Simulation summary

At the r²SCAN+rVV10 level, a surface Hf atom (bonded to 6 O, and to F of the adsorbate; 1.6 Å below the adsorbate-free surface's top heavy atom) beside reacted NF3 (split into F2N (on N) and F (on Hf)) on monoclinic HfO2(001) after amination, with bridge-bonded NH2 at 3.8 nm⁻² and bridge-bonded OH at 3.8 nm⁻² (coverage 0.95 per nm²) (remark: the surface is metastable, as it has a lower form; other products may be lower) shows a shortest Hf–O bond length of 2.01 Å, a largest bonded Hf–O distance of 2.26 Å and a Hf–F bond length to the adsorbate of 2.17 Å. At the r²SCAN on r²SCAN+rVV10 geometries level, an O atom (in C3H9O4Si; bonded to O and Si; accepting an H bond from O) of the adsorbed product of the step O-SiHMe(OEt)* + O3 → O-SiMe(OEt)(OOOH)* (earlier: SiHMe(OEt)2 binds at O-H and loses OEt as EtOH) on α-cristobalite SiO2(101) surface with 4.9 single silanol groups per nm² (coverage 0.61 per nm²) (remark: the product may have lower forms; less sure, as electrons probably drifted into a level that the hole pulls down) shows a final-state Bader charge of O, including the core-hole charge of -0.51 e and an increase in the adsorbate's Bader electron population with the core hole (an overestimate of the charge transfer) of 0.13.